According to GGA-PBEsol, Fe₄Co₅(110) [I4/mmm, No. 139] (11.9 Å thin film) has a density of electronic states g(E) within roughly 0.2 eV on either side of the Fermi level of 0.866 states/eV per atom, a spin polarization near the Fermi level of -63.39 % and a maximum atom-resolved spin moment of 2.873 μB.